DFT results

Crystal & Symmetry & Case & Theory & Remark & A_iso(³¹P) [MHz] & b(³¹P) (A∥ = a + 2b) [MHz] \\
\hline
zinc-blende InP & F-43m, #216 & Si at the P position, charge 0, spin 1/2, about Cs symmetry, nucleus: P with 4 In at 2.55 to 2.57 Å, 4.16 Å from the atom with the most spin & HSE06 & sensitive to the k-mesh; the isotropic part lacks core polarization & 9.32 & 10.7 \\